Computed values

compound	symmetry	functional	GH [GPa]	polycrystalline Young's modulus (Hill) [GPa]	frequency of the highest optical mode at Γ in the computed cell [cm⁻¹]	ν (Hill average)	longitudinal sound speed in the polycrystalline material [km s⁻¹]	speed of sound (shear waves, polycrystal) [km s⁻¹]
CrGeAl2	I4/mmm	PET-OMat-S (machine-learned potential)	48.18	125.3	368.6	0.301	5.788	3.088